Computed values

When Ta at the Σ9 (221)[1-10] symmetric tilt grain boundary in fcc Rh (1.15 solute atoms per nm²) is calculated with DFT (r2SCAN) (remark: this method missed its lab check), the segregation energy from its most stable site in bulk Rh (negative if bound) (most stable site) is -0.21 eV.